Simulation summary

| Formula | Space group | Theory | Formation enthalpy [eV/atom] |
|---|---|---|---|
| Ba12Ga3O4 | Im-3 | r²SCAN+rVV10 | -1.34 |
| TlPbY₁₅Ni₁₅O₅₆ | C2/m | r²SCAN+U | -2.12 |
| magnesium cobaltite | P4₁22 | r²SCAN+U | -1.71 |
| BiHf₃N₂ | P6₃/mmc | r2SCAN | -1.16 |
| AgAuSc₂O₄ | Pmmn | r2SCAN | -2.48 |
| Sr3LaRu2Ta2O12 | P-1 | r2SCAN | -2.81 |
| Sn₂SbTe | R3m | r²SCAN+rVV10 | -0.12 |
| Mg₁₇Ta₈N₂₄ | C2/m | PBEsol | -1.07 |
| ordered Cs₃Ga₂W₁.₅Mo₁.₅Te₇ | Cm | r²SCAN+rVV10 | -0.66 |
| ordered Ga₀.₂Al₀.₈P | P2₁ | r2SCAN | -0.69 |
| Tl₂WO₆ | P2/c | HSE06 | -1.23 |
| Sc₄SiON₂ | P6₃/mmc | r2SCAN | -2.06 |
| V₅Mn₄Fe₂ | R3̄m | r2SCAN | -0.18 |
| MgInBO4 | Pnma | r2SCAN | -2.49 |
| BeReON₂H | R3m | r²SCAN+rVV10 | -1.17 |
| Sr2SnGeTe4 | R-3m | r2SCAN | -1.01 |
| Na₃NbSe₄ | Fdd2 | r²SCAN+rVV10 | -1.16 |
| ABBF | R3 | r²SCAN+rVV10 | -2.09 |
| CsZr₄O₃N₃ | P2₁/m | r2SCAN | -2.41 |
| Ni₂Al₂Si | P3̄m1 | r2SCAN | -0.59 |
| CaMg₂MoO₆ | R3 | r2SCAN | -2.73 |
| RaSmCdPSe2 | Cmcm | r²SCAN+rVV10 | -1.63 |
| TiRu4Si3 | Im-3m | r2SCAN | -0.81 |
| Mg3Nb6O11 | P-3m1 | HSE06 | -2.56 |
| Zr2Al3C4 | P63/mmc | r2SCAN | -0.61 |
| YFe₁₁Si | Imm2 | PBEsol | -0.11 |
| NaZn₆Al₁₇Te₃₂ | P4̄ | HSE06 | -0.61 |
| Ag3TaS4 | P-43n | r2SCAN | -0.49 |
| alpha-zinc orthovanadate | - | r2SCAN | -2.15 |
| CaLaMgTaO₆ | Pc | r2SCAN | -3.40 |
| Sn3SbI5Cl4 | P-1 | HSE06+D3 | -0.70 |
| Ca2CdZnAs2S | R3m | r²SCAN+rVV10 | -1.22 |